Q: What does DFT (PBEsol) give for Sn at the symmetric Σ7 (21-30)[0001] tilt GB in hexagonal close-packed Ru (solute coverage 1.64 atoms/nm²) (remark: the same calculation in r2SCAN missed its lab check)?
A: The ΔE_seg of the lowest-energy segregation site vs. the most stable bulk Ru site (negative = favourable) is -1.64 eV.